First-principles data

compound, symmetry, case, method, remark, result
monoclinic HfO₈Ti₂Zr, "Cm, monoclinic", "(001)-plane biaxial strain: -2.4%, cell clamped out of plane", DFT-r2SCAN, -, m_h* (harmonic average over directions) 1.933 m0; E_strained − E_unstrained 19.60 meV atom⁻¹; average of the two in-plane principal stresses (tension taken as positive) -10.10 GPa
C22H12S4, P-1, -, DFT (LDA), doubtful, m_h* (harmonic average over directions) 4.244 m0
orthorhombic B₂S₄Sr, "Cccm, orthorhombic", -, rSCAN, doubtful, m_h* (harmonic average over directions) 0.689 m0
elpasolite Cs2NaYBr6, Fm-3m, +0.8% biaxial strain in the (001) plane, rSCAN, doubtful, m_h* (harmonic average over directions) 1.421 m0